Calculated properties

the gas-phase reaction of Pt(CH3)2(CO) with SiH2Cl2 giving the oxidative-addition product Pt(SiH2Cl)(CH3)2Cl(CO) was studied in ωB97M-V//ωB97X-D3(BJ) (remark: this method missed its lab check on transition metals' reaction enthalpies), where its enthalpy of reaction at 298 K equals -43.3 kJ/mol, its molar Gibbs energy change on reaction at 100 °C and a pressure of 1 bar equals 23.1 kJ/mol, its molar Gibbs energy change on reaction at 200 °C and a pressure of 1 bar equals 41.1 kJ/mol, its molar Gibbs energy change on reaction at 300 °C and a pressure of 1 bar equals 59.0 kJ/mol and its molar Gibbs energy change on reaction at 400 °C and a pressure of 1 bar equals 76.8 kJ/mol.
the gas-phase oxygen transfer Rh(Me-amd)(CO)2 + N2O → RhO(Me-amd)(CO)2 + N2 (Me-amd: N,N'-dimethylacetamidinate) was studied in r2SCAN-D4//ωB97X-D3(BJ) (remark: the same calculation in ωB97M-V missed its lab check on transition metals' reaction enthalpies; a species has a lower, rearranged form), where its enthalpy of reaction at 298 K equals 56.3 kJ/mol.
the protolytic elimination of HF from GaF3 + PH3 to form Ga(PH2)F2 in the gas phase was studied in r2SCAN-D4//ωB97X-D3(BJ), where its enthalpy of reaction at 298 K equals 9.9 kJ/mol.
the gas-phase protolysis HfF4 + CH3SH → Hf(CH3S)F3 + HF was studied in ωB97M-V//ωB97X-D3(BJ) (remark: this method missed its lab check on transition metals' reaction enthalpies), where its enthalpy of reaction at 298 K equals 96.7 kJ/mol, its molar Gibbs energy change on reaction at 100 °C and a pressure of 1 bar equals 98.7 kJ/mol, its molar Gibbs energy change on reaction at 200 °C and a pressure of 1 bar equals 99.6 kJ/mol, its molar Gibbs energy change on reaction at 300 °C and a pressure of 1 bar equals 100.4 kJ/mol and its molar Gibbs energy change on reaction at 400 °C and a pressure of 1 bar equals 101.2 kJ/mol.
Within PW6B95-D3(BJ)//ωB97X-D3(BJ), the gas-phase ligand exchange AlH2F + SiH4 → AlH3 + SiH3F (remark: not checked against measurements) is found to have an enthalpy of reaction at 298 K of 65.0 kJ/mol.
the insertion MoF5(g) + SiF2(g) → Mo(SiF3)F4(g) was studied in CCSD(T)//ωB97X-D3(BJ) (remark: the same calculation in ωB97M-V missed its lab check on transition metals' reaction enthalpies), where its enthalpy of reaction at 298 K equals -200.2 kJ/mol.
the gas-phase protolysis MgCp2 + CH3OH → Mg(CH3O)Cp + CpH was studied in PW6B95-D3(BJ)//ωB97X-D3(BJ), where its enthalpy of reaction at 298 K equals 43.3 kJ/mol.
the gas-phase protolysis Ru(Me-amd)2(CO)2 + CH3OH → Ru(Me-amd)(CH3O)(CO)2 + HMe-amd (HMe-amd: N,N'-dimethylacetamidine, Me-amd: N,N'-dimethylacetamidinate) was studied in ωB97M-V//ωB97X-D3(BJ) (ωB97X-V for some structures) (remark: this method missed its lab check on transition metals' reaction enthalpies), where its enthalpy of reaction at 298 K equals 115.3 kJ/mol, its molar Gibbs energy change on reaction at 100 °C and a pressure of 1 bar equals 102.4 kJ/mol, its molar Gibbs energy change on reaction at 200 °C and a pressure of 1 bar equals 97.6 kJ/mol, its molar Gibbs energy change on reaction at 300 °C and a pressure of 1 bar equals 92.6 kJ/mol and its molar Gibbs energy change on reaction at 400 °C and a pressure of 1 bar equals 87.3 kJ/mol.